Crystal & Symmetry & System & Functional & Shortest S-Ti distance [Å] & Shortest S-Si distance [Å] & Distance of S from the nearest ideal Si site (a vacated one) [Å] \\
\hline
TiSi$_{2}$ & Fddd & S interstitial defect, most stable site, S takes a site of Si and pushes that atom out, S next to 5 Ti and 4 Si, host Si displaced off the lattice sites & r²SCAN & 2.50 & 2.62 & 0.05 \\